We ran PET-OMat-S (machine-learned potential) on CdTi4C2P (P-6m2) and found that its formation enthalpy is -0.81 eV atom⁻¹.

When NbIn3O4 (Imm2) is calculated with PBEsol, the formation enthalpy is -1.53 eV atom⁻¹.

When Ga2InPAs2 (Imm2) is calculated with r2SCAN, the formation enthalpy is -0.42 eV atom⁻¹.

We ran r2SCAN-L on GaNiRhZr (F-43m) and found that its formation enthalpy is -0.63 eV atom⁻¹.

We ran r2SCAN on ScSbO4 (P2/c) and found that its formation enthalpy is -2.56 eV atom⁻¹.

When Zn3BeTe4 (P-43m) is calculated with MACE-MPA-0 (machine-learned potential), the formation enthalpy is -0.46 eV atom⁻¹.

When Ga2AlN3 (Imm2) is calculated with LDA, the formation enthalpy is -1.09 eV atom⁻¹.

We ran optB86b-vdW on HgMgLi2F6 (R3) (remark: doubtful: it includes the strain energy of another functional's geometry) and found that its formation enthalpy is -2.77 eV atom⁻¹.

We ran PET-OMat-S+D3(BJ) (machine-learned potential) on CaBaAs2 (P-6m2) and found that its formation enthalpy is -1.05 eV atom⁻¹.

When SiTeS (I212121) is calculated with PBEsol, the formation enthalpy is -0.30 eV atom⁻¹.

When TaMnFeSn (F-43m) is calculated with LDA, the formation enthalpy is -0.19 eV atom⁻¹.

We ran LDA on Pt2SnS2TeSe3 (Cm) (remark: doubtful: it includes the strain energy of another functional's geometry) and found that its formation enthalpy is -0.40 eV atom⁻¹.

When AlYO3 (Imma) is calculated with SevenNet-0 (machine-learned potential), the formation enthalpy is -3.32 eV atom⁻¹. Experimentally, AlYO3 (perovskite, Pnma) has a formation enthalpy of -1813.4 kJ/mol (298 K).

When MoW3NbC5 (P3m1) is calculated with WC (remark: doubtful: it includes the strain energy of another functional's geometry), the formation enthalpy is -0.25 eV atom⁻¹.

When AlAgO2 (P63/mmc) is calculated with LAK, the formation enthalpy is -2.24 eV atom⁻¹.

When CsCoS2 (Immm) is calculated with r2SCAN, the formation enthalpy is -0.88 eV atom⁻¹.

We ran r2SCAN+SOC on ZnAg2GeS2Te2 (Fmm2) (remark: doubtful: it includes the strain energy of another functional's geometry) and found that its formation enthalpy is -0.28 eV atom⁻¹.

We ran PBEsol on Bi2SrO6 (P-31m) and found that its formation enthalpy is -1.38 eV atom⁻¹.

We ran r2SCAN on FeRhPt4 (Amm2) (remark: doubtful) and found that its formation enthalpy is -0.14 eV atom⁻¹.

We ran PBEsol on Al2GaLa2Ge (P-6m2) and found that its formation enthalpy is -0.67 eV atom⁻¹.

We ran MACE-MPA-0 (machine-learned potential) on Hg7Se4Te3 (R3m) and found that its formation enthalpy is -0.05 eV atom⁻¹.

When Pb4SeS2Te (Cmmm) is calculated with LDA, the formation enthalpy is -0.48 eV atom⁻¹.

When ZnPd5As (P4/mmm) is calculated with AM05, the formation enthalpy is -0.42 eV atom⁻¹.

When grossite Al4CaO7 is calculated with PBEsol, the formation enthalpy is -3.08 eV atom⁻¹. Measurements on it find a formation enthalpy of -3999.1 kJ/mol (298 K).

When YLaO3 (P-6m2) is calculated with PBEsol, the formation enthalpy is -3.36 eV atom⁻¹.

When Al4Cu2NiPt (Pmmm) is calculated with HSE06 (remark: doubtful: it includes the strain energy of another functional's geometry), the formation enthalpy is -0.58 eV atom⁻¹.

We ran LDA on CdSiO3 (R-3) (remark: doubtful: it includes the strain energy of another functional's geometry) and found that its formation enthalpy is -2.32 eV atom⁻¹. As measured, CdSiO3 (phase not stated) has a formation enthalpy of -284.5 kcal/mol (298 K).

When Sn2In2Ca (P-3m1) is calculated with HSE06 (remark: doubtful: it includes the strain energy of another functional's geometry), the formation enthalpy is -0.27 eV atom⁻¹.

We ran HSE06 on PbScAgO4 (I-4) and found that its formation enthalpy is -1.43 eV atom⁻¹.

We ran r2SCAN+rVV10 on ReTiMoS6 (P3m1) and found that its formation enthalpy is -0.98 eV atom⁻¹.

When PtMgLaGe2 (I-4m2) is calculated with HSE06, the formation enthalpy is -0.93 eV atom⁻¹.

We ran r2SCAN on Mo2SiC (Imm2) and found that its formation enthalpy is 0.07 eV atom⁻¹.